First-principles data

cubic In2RbCsF6 in No. 216 was studied in r2SCAN meta-GGA, where its formation energy equals -2.7 eV/atom.

Within HSE06 hybrid DFT, rhombohedral BiLaBa2O6 in No. 148 is found to have a formation energy of -2.4 eV/atom.